{"compound": "La3 Pt4 Zn4", "space_group": "C2/m", "method": "DFT-HSE06", "density of states within about 0.4 eV of the Fermi level [states/eV per atom]": 0.433}
{"compound": "Sn1 Zr2", "space_group": "I4/mcm", "method": "DFT-PBEsol", "density of states within about 0.4 eV of the Fermi level [states/eV per atom]": 0.612}